Simulation summary

Compound	Space group	Theory	Lattice parameter along the a axis [Å]	b-axis lattice constant [Å]	c-axis lattice parameter [Å]	Crystal density [g cm⁻³]	Average nearest-neighbor distance [Å]	Conventional-cell β [deg]
MgCdZnO3	Cm	r²SCAN	14.39	3.330	6.786	5.251	2.005	103.4